| crystal | system | functional | remark | result |
|---|---|---|---|---|
| Ru(0001) with its terrace covered by 1.0 Cl per nm² | etch step *Ru + *Cl → RuCl(g) (the Ru is an adatom, and takes Cl from the terrace), A = 1.01 nm² per surface cell | r2SCAN+rVV10 | not checked against measurements; a structure isn't fully relaxed | ΔE_rxn (to adsorbed products) 0.37 eV |
| the reaction MoCl5* + H* → MoCl4* + HCl* on Mo(110) | - | r2SCAN+rVV10//rev-vdW-DF2 | this method puts whole depositions too far uphill | ΔE_rxn (species adsorbed separately) 1.36 eV |